PbGe<sub>2</sub>O<sub>6</sub> [#162]
functional: DFT-r2SCAN
static k value: 16